DFT results

PBEsol+SOC run on Fe2MnPd (Fm-3m) finished: net magnetic moment = 2.0 μB per atom
GGA-PBEsol run on CoNiFe6 (Cmmm, no. 65) finished: net magnetic moment = 2.0 μB per atom
TM run on UNiGa5 (P4/mmm, no. 123) (remark: not the ground state; doubtful) finished: net magnetic moment = 0.2 μB per atom
BEEF-vdW run on FeCoNi4 (P21/m, no. 11) finished: net magnetic moment = 1.1 μB per atom
GGA-PBEsol run on MgMn3Se2Te2 (P3m1) finished: net magnetic moment = 1.9 μB per atom
r2SCAN-L run on Pd2MnGa (Fm-3m, no. 225) finished: net magnetic moment = 1.0 μB per atom
GGA-PBEsol run on CoSnCl6 (R-3, no. 148) finished: net magnetic moment = 0.4 μB per atom
r²SCAN run on CmPd3 (Pm-3m) finished: net magnetic moment = 0.0 μB per atom